DFT results

[r2SCAN meta-GGA] low-density amorphous structure of InGaZnO4 at 5.53 grams per cubic centimetre, Zn atom (bonded to 4 O; 2.68 Å from the defect) at interstitial H (charge -1; as a hydroxyl; nearest metals Zn at 2.4 Å, Zn at 2.5 Å, Zn at 2.7 Å, In at 3.2 Å and Ga at 3.3 Å) (remark: not checked against measurements; a learned potential made the glass; it may ionize in a larger cell; metals trap two of the electrons, and in HSE06 such forms are almost never as stable as charge +1; includes a lasting rearrangement of the glass; without the cell's charged background, about 0.2 eV higher per unit of positive charge; with the core hole its sign may differ): Zn 1s binding energy shift in the initial-state approximation, relative to the Zn mean in the pristine film = 0.04 eV, initial-state chemical shift of the Zn 1s XPS binding energy from the same atom's defect-free value = -0.22 eV
[r2SCAN meta-GGA] amorphous InGaZnO_x (In/Ga/Zn molar ratio 1/1/2), Zn atom (with a share of the trapped electrons; neighbours O at 2.00, 2.18 and 2.19 Å; nearest metal In at 2.56 Å; 1.62 Å from the defect) at an O vacancy holding one H (charge -1; as H on metal; the missing O was bonded to 1 In and 2 Zn; nearest metals Zn at 1.6 Å, Zn at 1.9 Å, In at 2.0 Å, Zn at 3.0 Å and Zn at 3.1 Å) (remark: not checked against measurements; a learned potential made the glass; it may ionize in a larger cell; metals trap two of the electrons, and in HSE06 such forms are almost never as stable as charge +1; without the cell's charged background, about 0.2 eV higher per unit of positive charge; with the core hole its sign may differ): Zn 1s binding energy shift in the initial-state approximation, relative to the Zn mean in the pristine film = 0.65 eV, initial-state chemical shift of the Zn 1s XPS binding energy from the same atom's defect-free value = 0.54 eV
[r2SCAN meta-GGA] amorphous In-Zn oxide (In:Zn = 1:3), Zn atom (bonded to 3 O; to 4 O without the defect; 2.25 Å from the defect) at an O vacancy holding one H (charge -1; as H on metal; the missing O was bonded to 3 In and 1 Zn; nearest metals In at 1.7 Å, Zn at 2.0 Å, Zn at 2.2 Å, Zn at 2.7 Å and Zn at 3.0 Å) (remark: not checked against measurements; a learned potential made the glass; it may ionize in a larger cell; metals trap two of the electrons, and in HSE06 such forms are almost never as stable as charge +1; without the cell's charged background, about 0.2 eV higher per unit of positive charge; with the core hole its sign may differ): Zn 1s binding energy shift in the initial-state approximation, relative to the Zn mean in the pristine film = 1.10 eV, initial-state chemical shift of the Zn 1s XPS binding energy from the same atom's defect-free value = 0.64 eV
[r2SCAN meta-GGA] amorphous Ga-Zn oxide (Ga:Zn = 1:5), Zn atom (bonded to 4 O; to 5 O without the defect; 3.90 Å from the defect) at an O vacancy holding two H (charge +2; as one H on metal and a hydroxyl; the missing O was bonded to 2 Ga and 1 Zn; nearest metals Ga at 1.4 Å, Zn at 1.9 Å, Ga at 2.3 Å, Zn at 3.6 Å and Zn at 3.6 Å) (remark: not checked against measurements; a learned potential made the glass; includes a lasting rearrangement of the glass; without the cell's charged background, about 0.2 eV higher per unit of positive charge; with the core hole its sign may differ): Zn 1s binding energy shift in the initial-state approximation, relative to the Zn mean in the pristine film = 0.04 eV, initial-state chemical shift of the Zn 1s XPS binding energy from the same atom's defect-free value = 0.16 eV
[r2SCAN meta-GGA] amorphous InGaZnO_x (In/Ga/Zn molar ratio 1/3/6), Zn atom (bonded to 4 O; 3.02 Å from the defect) at interstitial H (charge -1; as H on metal; nearest metals Zn at 1.6 Å, Zn at 1.7 Å, Zn at 2.7 Å, Zn at 3.0 Å and Zn at 3.0 Å) (remark: not checked against measurements; a learned potential made the glass; usually not the lowest form at this charge; without the cell's charged background, about 0.2 eV higher per unit of positive charge; with the core hole its sign may differ): Zn 1s binding energy shift in the initial-state approximation, relative to the Zn mean in the pristine film = -0.09 eV, initial-state chemical shift of the Zn 1s XPS binding energy from the same atom's defect-free value = -0.08 eV